Compound & Symmetry & Case & Theory & Remark & Result \\
\hline
Ca2ZnAlO3(PO4) & P21 & (100) surface & r2SCAN & - & surface energy γ 0.9 J m⁻² \\
orthorhombic CsTa8Si2Te8 & C222 & - & r2SCAN & - & E$_f$ -0.7 eV atom⁻¹ \\
rhombohedral Pb$_5$ThHf$_4$O$_{15}$ & R3c & (10-14)-oriented surface & r2SCAN & perhaps lowered by a distortion & surface energy γ 1.0 J m⁻² \\
cubic Sr$_3$In$_2$Ge$_3$O$_{12}$ & Ia-3d & - & r²SCAN+rVV10 & - & ρ$_{calc}$ 5.64 g cm⁻³; energy above the lowest-energy combination of other phases -41 meV per atom; cohesive energy of the solid 5.32 eV atom⁻¹ \\
orthorhombic KGa$_2$RuO$_6$ & Cmcm & - & r²SCAN+rVV10 & - & E$_f$ -1.7 eV atom⁻¹ \\
tetragonal Na$_2$SrTeI$_2$ & I4/mmm & - & r²SCAN+rVV10 & - & V/N 35 A^3/atom \\
hexagonal Sr$_2$CuGa$_2$P$_3$ & P-6m2 & elements: metals & r2SCAN & - & energy cost of the most favourable interchange of two atoms of different species 1.02 eV \\
tetragonal BaAu$_2$O$_4$ & I4$_1$/a & - & HSE06 & - & calculated min. direct gap 3.12 eV \\
rhombohedral Na$_2$Mg$_2$NiGa$_4$Al$_{18}$Ti$_2$O$_{41}$ & R3m & - & HSE06 & - & calculated E$_g$ 3.2 eV \\
hexagonal TcPt$_4$ & P6$_3$/mmc & spin polarization neglected & r2SCAN & - & E$_f$ -0.1 eV atom⁻¹ \\
orthorhombic MgNi$_2$O$_4$ & Pmma & (012)-oriented surface & PET-MAD & - & MLIP molecular adsorption energy of CH$_4$ (MLIP-relaxed structures) -0.20 eV \\
triclinic Ca$_5$Mo$_2$Re$_6$O$_{32}$ & P-1 & - & r2SCAN & - & E$_f$ -2.3 eV atom⁻¹ \\
hexagonal YHfB$_3$Sb & P-6m2 & - & r2SCAN & - & V/N 15 A^3/atom \\
gamma-TCP & - & fluorine-on-oxygen substitution & the study of a defect in HSE06 (on r²SCAN's structures) & - & HSE06 dopant donor ionization energy E$_C$ − E$_D$ 2.42 eV; HSE06 acceptor ionisation energy of the defect, measured from the top of the valence band 5.07 eV; deepest defect level from the nearest band edge (HSE06) 2.42 eV \\
rhombohedral Cd$_3$InSbTe$_3$ & R3m & neutral vacant cadmium site & r²SCAN+rVV10 & - & vacancy-induced change in total magnetic moment 0.96 μB \\
tetragonal LiCuMgSiS$_4$ & I-4 & - & r2SCAN & - & bulk elastic modulus 60 GPa \\
trigonal Pb$_5$Ta$_4$O$_{15}$ & P-3m1 & - & HSE06 & - & calculated min. direct gap 4.08 eV; ρ$_{calc}$ 10.21 g cm⁻³; energy above the lowest-energy combination of other phases 56 meV per atom \\
triclinic Cu$_2$TaO$_4$Cl & P-1 & - & r²SCAN+U+rVV10 & - & net magnetic moment μ 0.0 Bohr magnetons per atom \\
pyrochlore gadolinium pyrogermanate & - & - & HSE06 & - & E$_f$ -2.6 eV atom⁻¹ \\
rhombohedral (CS$_2$)(S$_{12}$) & R-3m & (10-14)-oriented surface & r²SCAN+rVV10 & - & surface energy γ 0.1 J m⁻² \\
rhombohedral Y$_4$O$_4$TeF$_2$ & R-3m & - & r2SCAN & - & shear elastic modulus 65 GPa; elastic modulus 167 GPa \\
BaLa4Dy4Ru6 & P4/mmm & - & r2SCAN & 4f levels left out & calculated E$_g$ 0.0 eV \\
monoclinic YCCl & C2/m & - & rev-vdW-DF2 & - & V/N 20 A^3/atom \\
monoclinic CuAlTeS & Cc & - & HSE06 & - & calculated min. direct gap 2.49 eV \\